α-cristobalite SiO2(101) with 4.9 Q³ silanols/nm², C atom (in C9H17N2O3Ti; bonded to H, 2 C and Ti) of the adsorbed product of the step O-Ti(C5H5)(NMe2)2* + O3 → O-Ti(NMe2)2(C5H5O3)* (earlier: TiCp(NMe2)3 binds at O-H and loses NMe2 as HNMe2), coverage 0.61 per nm² | HSE06 ΔSCF on r²SCAN+rVV10 geometries (remark: its lab check passed, but had no case like this; the product may have lower forms) | C 1s binding energy (referenced to the vacuum level of the adsorbate-free surface, calibrated to one measured line) 289.54 eV
hydroxyl-terminated monoclinic ZrO2 (-111) (terminal OH: 2.3 nm⁻², bridging OH: 2.3 nm⁻², H2O: 2.3 nm⁻²), surface O atom (bonded to Zr, and to Si of the adsorbate; accepting an H bond from O; 0.3 Å below the adsorbate-free surface's top heavy atom) beside the adsorbed product of the step O-H* + SiH3(NiPr2) → O-SiH3* + HNiPr2, coverage 0.75 per nm² | r²SCAN+rVV10 (remark: the product may have lower forms) | bond length d(O-Zr) 2.13 angstrom | O–Si bond length to the adsorbate 1.62 angstrom | H···A hydrogen-bond length (accepted from O) 1.64 angstrom
amorphous oxide of Ga and Zn in the atomic ratio 5:1, O atom (bonded to 2 Ga; 3.63 Å from the defect) at an O vacancy (charge 0; the missing O was bonded to 3 Ga; nearest metals Ga at 1.5 Å, Ga at 1.6 Å, Ga at 2.1 Å, Ga at 3.6 Å and Ga at 3.7 Å) | r2SCAN meta-GGA (remark: such values missed their lab check; a learned potential made the glass) | C_Q (e²qQ/h) of ¹⁷O 4.68 MHz | quadrupole asymmetry parameter η 0.79
reaction Si2H6* → 2 SiH3* on Si-terminated tetragonal MoSi2(112) precovered with 2.4 (CH3)3CN per nm², 1.65 nm² cell | r²SCAN+rVV10//rev-vdW-DF2 (remark: not checked against measurements) | reaction energy for separately adsorbed reactants and products -0.87 eV
free-standing (001) slab of tetragonal (P42/nmc) Hf0.5Zr0.5O2 with 6 cation layers, indexed on a 3.6 × 3.6 × 5.2 Å cell, Hf and Zr in alternate planes, with 1 HF taken up on each face per 26 Å² cell | r²SCAN+rVV10 (remark: not checked against measurements; the film left that phase as it relaxed, and what it became depends on the search) | slab energy in excess of the bulk crystal and free HF at 0 K, divided by the total area of both surfaces 0.042 J/m²
hydroxylated anatase TiO2(001), with 4.7 terminal OH per nm², surface Ti atom (bonded to 6 O; 1.5 Å below the adsorbate-free surface's top heavy atom; one of 2 alike) beside intact adsorbed HfBr4, coverage 0.78 per nm² | r²SCAN+rVV10 (remark: the real surface's full reconstruction is left out) | minimum bond distance r_min(Ti–O) 1.82 angstrom | longest Ti-O bond distance 2.13 angstrom
cubic InP (#216), point defect In(P), charge -1, spin 1/2, about Cs symmetry, nucleus: In with 4 P at 2.55 to 2.56 Å, 6.51 Å from the atom with the most spin, mean of 2 alike | DD-PBE0 on HSE06 geometries | ∫(ρ↑ − ρ↓) dV over the atom's Voronoi cell 0.014 electrons
near-interface C_Si defect in SiO2/4H-SiC(1-100), 0.3 Å into the 4H-SiC from interface 2, at a site bonded to 3 C + 1 O | TASK (remark: one site in one model; includes a wider rearrangement of the stack; the same calculation in HSE06 missed its lab check) | defect level (+2/0) above EV of 4H-SiC 0.31 eV
Mo(N(CH3)2)4 adsorbed on Mo(321) precovered with 13.2 O per nm², 1.67 nm² cell | r²SCAN+rVV10//rev-vdW-DF2 (remark: the same calculation in rev-vdW-DF2 missed its lab check on clean surfaces; the layer has a lower arrangement that the search missed) | surface binding energy of the adsorbate, Eb (negative if bound) -4.93 eV
A-La2O3, point defect Co(La), charge +3, spin 5/2, about Cs symmetry, nucleus: La with 7 O at 2.35 to 2.69 Å, 3.97 Å from the atom with the most spin, mean of 2 alike | HSE06 hybrid DFT (remark: hardly checked against measurements for such a metal; a lower, rearranged state exists; the isotropic part lacks core polarization) | ¹³⁹La isotropic hyperfine coupling constant 3.16 MHz | anisotropic ¹³⁹La hyperfine coupling constant b (A∥ = a + 2b) 0.92 MHz
InSb (F-43m) with Se on 3.12% of the Sb sites (4.5×10²⁰ cm⁻³), periodic array of neutral dopants, at the undoped r2SCAN+rVV10 lattice, no spin-orbit coupling | LAK on r²SCAN geometries (remark: not checked against measurements; the Fermi level is uncertain; the sampled k-points may miss some valleys) | Fermi energy measured from the bottom of the conduction band 0.959 eV
orthorhombic TiSi (#62), freestanding 1.36-nm-diameter nanowire oriented along the [010] direction, 36 atoms per repeat, as Ti18Si18 | PBEsol on rescaled r²SCAN geometries (remark: functionals differ widely on its moments) | Fermi-level DOS per atom 0.702 states/(eV atom)
bare AlN(10-10), surface Al atom (bonded to 4 N, and to W of the adsorbate; 1.1 Å below the adsorbate-free surface's top heavy atom) beside reacted W(NtBu)2(NMe2)2 (split into C10H24N3W (on Al and N) and C2H6N (on Al)), coverage 0.59 per nm² | PBEsol ΔSCF on r²SCAN+rVV10 geometries (remark: its lab check passed, but had no case like this; its calibration, in a metal, may not carry over; other products may be lower) | Al 2p3/2 binding energy (referenced to the vacuum level of the adsorbate-free surface, calibrated to one measured line) 77.60 eV
Si(111), with one Cl on each top Si atom, O atom (in O2Ru; bonded to Ru, and to Si of the surface) of reacted RuO4 (split into ClO2Ru (with Cl from the slab, on Si) and 2 × O (on Si)), coverage 0.87 per nm² | r²SCAN+rVV10 (remark: other products may be lower) | bond length d(O-Ru) 1.88 angstrom | r(O_ads–Si_surf) 1.60 angstrom | vertical offset Δz from the highest non-H atom of the pre-adsorption surface -0.3 angstrom
N-for-O substitution in a monoclinic HfO2(010) stack with TiN(001) electrodes on both sides and 3.7 extra O per nm², 7.3 Å from the electrode's outer plane at interface 1, in the monoclinic HfO2, at a site bonded to 3 Hf, 9.4×10¹³ per cm² | LAK (remark: one site in one model) | equilibrium defect charge state at the electrode's Fermi level -1 e | Bader charge transfer from defect to electrode, in electrons gained by the electrode -0.45 | Bader effective charge of the N atom (negative = electrons gained) -1.73 e
cubic Zn4SeS3 (#215), point defect C(Zn), an ordered alloy | HSE06 hybrid DFT | highest stable charge state 2 e | lowest thermodynamically stable charge state -2 e
amorphous mixed oxide of indium, gallium and zinc in the atomic proportions 2:3:1, In atom (with a share of the trapped electrons; neighbours O at 2.10, 2.13 and 2.16 Å; nearest metal Ga at 2.65 Å; 1.34 Å from the defect) at an O vacancy (charge 0; the missing O was bonded to 1 In and 2 Ga; nearest metals In at 1.3 Å, Ga at 1.8 Å, Ga at 2.4 Å, In at 3.3 Å and Zn at 3.5 Å) | r2SCAN meta-GGA (remark: a learned potential made the glass) | s-electron gain inside the atomic sphere vs. the same atom with no defect 0.13
Si,Ce-codoped polar orthorhombic Hf0.5Zr0.5O2 (Pca2₁) with 3.12% Si and 3.12% Ce on the cation sites, stress-free, one quasi-random Hf15Zr15SiCeO64 cell | r²SCAN+rVV10 | Si effective coordination number 4.7 | average bond distance of Si to its bonded neighbors 1.761 angstrom | Hf effective coordination number 6.7 | average bond distance of Hf to its bonded neighbors 2.129 angstrom | Zr effective coordination number 6.7 | average bond distance of Zr to its bonded neighbors 2.146 angstrom
alpha-Al2O3 (#167), point defect Ta(Al), net spin 0 μB at charge +2 and 1 μB at charge +1 | HISS (remark: such values missed their lab check) | free-to-bound emission linewidth at 0 K (hole capture in charge state +1) 0.76 eV
defect complex of an oxygen vacancy and an added sulfur atom near the a-HfO2/a-In2O3 heterointerface, 0.0 Å into the amorphous HfO2 from interface 1 | r2SCAN meta-GGA (remark: one site in one model; one charge is only metastable; the glass itself may hold the carrier; the same calculation in HSE06 missed its lab check) | +2/+1 trap level above the valence band edge of amorphous In2O3 1.33 eV
monoclinic HfO2 (#14), La(Hf)–C(O) center, charge +2, spin 1/2, on the O site with 3 Hf at a mean 2.08 Å, about C1 symmetry, nucleus: Hf with 7 O at 2.02 to 2.27 Å, 3.21 Å from the atom with the most spin | PBEsol on HSE06 geometries (remark: the isotropic part lacks core polarization) | A_iso(¹⁷⁷Hf) 33.7 MHz | ¹⁷⁷Hf anisotropic hyperfine parameter b (A∥ = a + 2b) 2.29 MHz
a regular Si-Si bond with added NH near the interface of Si4O5N2 on Si(001), 0.1 Å into the amorphous Si4O5N2 from interface 2 | r2SCAN meta-GGA (remark: one site in one model; a lower state of another sort isn't counted; a lower structure may be missing; the passivant doesn't stay bonded at the defect; the defect moves or rebonds away from this site; not checked against measurements) | binding energy with respect to a gas-phase NH radical, positive when bound, with charge q = 0 before and after 4.82 eV | NH removal energy to a free NH radical with EF at the silicon valence-band maximum 4.82 eV | ΔEb (positive if bound) vs. free •NH, EF = (E_VBM + E_CBM)/2 of Si 4.82 eV | binding energy of NH relative to the free radical (positive = bound), Fermi energy at the Si conduction band edge 4.82 eV
ZrO2 (polar orthorhombic, Pca2_1) with Sc on 6.25% of cation sites and O-site vacancies of which 1.56% of O sites are compensating and 3.12% uncompensated, stress-free, one quasi-random Zr30Sc2O61 cell, lowest unconstrained path found for polarization reversal in 32 formula units | HSE06 on r²SCAN+rVV10 geometries (remark: not checked against measurements; may be too high; the saddle is unconfirmed; its saddle is one of uniform reversal; a path that begins at a vacancy wasn't tried) | polarization reversal barrier 29.1 meV per formula unit
wurtzite GaN, point defect Ag(Ga), charge +1, spin 3/2, about C3v symmetry, nucleus: Ga with 4 N at 1.94 to 1.95 Å, 6.1 Å from the atom with the most spin, mean of 6 alike | DD-PBE0 on HSE06 geometries | CQ(⁶⁹Ga) 1.42 MHz | ∫(ρ↑ − ρ↓) dV over the atom's Voronoi cell 0.001 electrons
the gas-phase dissociative electron attachment e⁻ + Mg(EtCp)(OH) → Mg(EtCp)⁻ + OH | ωB97M-V//ωB97X-D3(BJ) (remark: not checked against measurements) | 0 K thermochemical limit for the reaction 3.60 eV
layered hexagonal phase of ZnO containing lithium at 25% and aluminum at 25% of the cation sites, constrained to stay flat, stress-free, one quasi-random Zn24Li12Al12O48 cell | r²SCAN+rVV10 (remark: not checked against measurements) | ΔE vs. wurtzite (B4) 55.1 meV per formula unit
stack of two identically oriented MgBr2 monolayers arranged as AbC AbC, sites lettered from the bottom, anions in capitals | r²SCAN+rVV10 | vdW gap d_vdW (atomic plane to atomic plane) 3.295 angstrom | interlayer shear mode frequency in the rigid-layer approximation 14.7 cm-1 | LB mode frequency (rigid-layer approximation) 30.6 cm-1
hexagonal AlV2C (#194), B bound to the Al vacancy, B next to 6 V and 6 Al | RPBE on rescaled r²SCAN geometries (remark: not checked against measurements) | binding energy of interstitial boron to the vacancy excluding ZPE (positive for attraction) 2.35 eV | vacancy trap binding energy for the boron interstitial (attraction positive, r2SCAN ZPVE included) 2.41 eV
gas-phase insertion pathway from RhH(CO)4 + SiHCl to Rh(SiH2Cl)(CO)4 | transition-state theory with Eckart tunneling on r²SCAN-D4//ωB97X-D3(BJ) (remark: the same calculation in ωB97M-V missed its lab check on rates; may be far slower at low pressure) | log₁₀[k∞(100 °C)/(cm³ molec⁻¹ s⁻¹)] -9.5 | log₁₀[k∞(200 °C)/(cm³ molec⁻¹ s⁻¹)] -9.5 | log₁₀[k∞(300 °C)/(cm³ molec⁻¹ s⁻¹)] -9.9 | log₁₀[k∞(400 °C)/(cm³ molec⁻¹ s⁻¹)] -10.4
single vanadium atom on the (111) face of palladium | r²SCAN+rVV10 (remark: this method missed its lab check on metal adatoms; functionals disagree on its spin; the slab's magnetism may be an artefact) | adsorption energy relative to the free atom (negative = bound) -4.432 eV
interstitial Sb in amorphous Ni50Zr50, relaxed from the largest voids, mean over sites | RPBE on r²SCAN geometries (remark: the same calculation in r2SCAN missed its lab check; a learned potential made the glass; single hops understate the barrier to diffusion) | single-hop diffusion barrier, easiest hop 0.94 eV
rutile GeO2 (P42/mnm), Ga on Ge's site next to Ga on Ge's site, charge 0, spin 1, about Cs symmetry, nucleus: Ga with 6 O at 1.89 to 2.06 Å, part of the defect, 2.06 Å from the atom with the most spin | PBEsol on HSE06 geometries (remark: not a gapped ground state in this method; the isotropic part lacks core polarization) | ⁶⁹Ga isotropic hyperfine coupling -20.3 MHz | anisotropic part (A∥ − a_iso)/2 of the ⁶⁹Ga hyperfine interaction 0.19 MHz